formula & system & method & remark & result \\
\hline
Ru-for-Si substitution at the (110) twin boundary of MnP-structure NiSi & solute coverage 2.94 atoms/nm² & r²SCAN & - & minimum Ru–Si separation 2.31 Å; minimum Ru–Ni separation 2.55 Å; Bader charge on the ruthenium solute -0.49 e; increase in normal expansion over the pure, solute-free grain boundary 0.02 Å \\
substitutional Ru on Ti sites at the (011) twin boundary in C54 TiSi$_2$ & 0.88 solutes/nm², a < b < c setting & r²SCAN & the solute's site lies off the boundary plane & minimum Ru–Si separation 2.46 Å; Bader charge on the ruthenium solute -0.71 e; increase in normal expansion over the pure, solute-free grain boundary -0.02 Å \\